DFT results

We ran HSE06 on r²SCAN geometries on an In atom (bonded to 6 O; 3.57 Å from the defect) at an O vacancy holding one H (charge -1; as H on metal; the missing O was bonded to 1 In, 1 Ga and 1 Zn; nearest metals In at 1.7 Å, Ga at 1.8 Å, Ga at 2.7 Å, Ga at 3.1 Å and In at 3.7 Å) in amorphous In-Ga-Zn oxide (In:Ga:Zn = 3:2:1) (remark: such values missed their lab check, which had only other elements; a learned potential made the glass; metals trap two of the electrons, and in HSE06 such forms are almost never as stable as charge +1; includes a lasting rearrangement of the glass) and found that its ¹¹⁵In C_Q is 310 MHz.